{"formula": "reaction 1/2 [NiCl2]2(g) + 5/6 Si3H8(g) → NiSi2(s) + 1/2 SiCl4(g) + 10/3 H2(g)", "xc": "ωB97M(2) with measured sublimation enthalpies and rev-vdW-DF2's formation energy of the solid", "remark": "the same calculation in ωB97M-V missed its lab check", "reaction enthalpy at 298 K [eV]": -3.64}
{"formula": "reaction Rh(EtCp)(cod)(g) + 39/2 HCHO(g) → Rh(s) + 39/2 CO(g) + 15 CH4(g)", "case": "cod: 1,5-cyclooctadiene", "xc": "ωB97M(2) with measured sublimation enthalpies", "remark": "the same calculation in ωB97M-V missed its lab check", "reaction enthalpy at 298 K [eV]": -13.48}
{"formula": "reaction 3/2 [RhCl3]2(g) + 17/6 Si3H8(g) → Rh3Si4(s) + 9/2 SiCl2(g) + 34/3 H2(g)", "xc": "ωB97M-V with measured sublimation enthalpies and rev-vdW-DF2's formation energy of the solid", "remark": "this method missed its lab check", "reaction enthalpy at 298 K [eV]": -14.79}
{"formula": "reaction 3 NiCp(NO)(g) + SiCl4(g) + 7/2 H2(g) → Ni3Si(s) + 3 CpH(g) + 3 NO(g) + 4 HCl(g)", "xc": "ωB97M(2) with measured sublimation enthalpies and rev-vdW-DF2's formation energy of the solid", "remark": "the same calculation in ωB97M-V missed its lab check", "reaction enthalpy at 298 K [eV]": 4.93}
{"formula": "the reaction Ru(tmm)(CO)3(g) + 20/3 [Al(CH3)2Cl]2(g) + 4/3 H2(g) → RuAl2(s) + 14/3 AlH(CH3)2(g) + 20/3 Al(CH3)Cl2(g) + 2 C2H2(g) + 3 CO(g) + 32/3 CH3(g)", "case": "tmm: trimethylenemethane", "xc": "CCSD(T) with measured sublimation enthalpies and rev-vdW-DF2's formation energy of the solid", "reaction enthalpy at 298 K [eV]": 33.36}
{"formula": "Mo deposition via MoCl₅(g) + 5/2 Al(CH₃)₃(g) → Mo(s) + 5/2 Al(CH₃)₂Cl(g) + 5/2 CH₃Cl(g)", "xc": "ωB97M-V with measured sublimation enthalpies", "remark": "this method missed its lab check", "reaction enthalpy at 298 K [eV]": -3.39}
{"formula": "reaction Ru(CH2CHCH2)2(cod)(g) + 28 H2O(g) → Ru(s) + 14 CO2(g) + 39 H2(g)", "case": "cod: 1,5-cyclooctadiene", "xc": "ωB97M-V with measured sublimation enthalpies", "remark": "this method missed its lab check", "reaction enthalpy at 298 K [eV]": 11.33}
{"formula": "the reaction TiI4(g) + 4 SiH2I2(g) → TiSi2(s) + 2 SiI2(g) + 8 HI(g)", "xc": "ωB97M(2) with measured sublimation enthalpies and rev-vdW-DF2's formation energy of the solid", "remark": "the same calculation in ωB97M-V missed its lab check", "reaction enthalpy at 298 K [eV]": 7.62}
{"formula": "the reaction Ta(CH3)3Cl2(g) + H2(g) → Ta(s) + 3 CH3(g) + 2 HCl(g)", "xc": "ωB97M(2) with measured sublimation enthalpies", "remark": "the same calculation in ωB97M-V missed its lab check", "reaction enthalpy at 298 K [eV]": 6.21}
{"formula": "reaction Ni(iPr-dad)2(g) + SiH3N(CH3)2(g) → NiSi(s) + CH3NCH2(g) + 10/3 CH3CCH(g) + 2 CH3CN(g) + 2 HCN(g) + 22/3 H2(g)", "case": "iPr-dad: 1,4-diisopropyl-1,4-diazabutadiene", "xc": "ωB97M(2) with measured sublimation enthalpies and rev-vdW-DF2's formation energy of the solid", "remark": "the same calculation in ωB97M-V missed its lab check", "reaction enthalpy at 298 K [eV]": 11.25}
{"formula": "reaction 1/2 [Cu(iPr-amd)]2(g) + 7/2 [Al(CH3)2Cl]2(g) + 7/2 H2(g) → CuAl2(s) + Al(iPr-amd)(CH3)2(g) + 4 Al(CH3)3(g) + 7 HCl(g)", "case": "iPr-amd: N,N'-diisopropylacetamidinate", "xc": "ωB97M(2) with measured sublimation enthalpies and rev-vdW-DF2's formation energy of the solid", "remark": "the same calculation in ωB97M-V missed its lab check", "reaction enthalpy at 298 K [eV]": 10.95}
{"formula": "reaction 5 Ni(CH2CHCH2)2(g) + 3/2 [AlCl3]2(g) → Ni5Al3(s) + 11/2 C2H4(g) + 19/2 C2H2(g) + 9 HCl(g)", "xc": "CCSD(T) with measured sublimation enthalpies and rev-vdW-DF2's formation energy of the solid", "reaction enthalpy at 298 K [eV]": 23.50}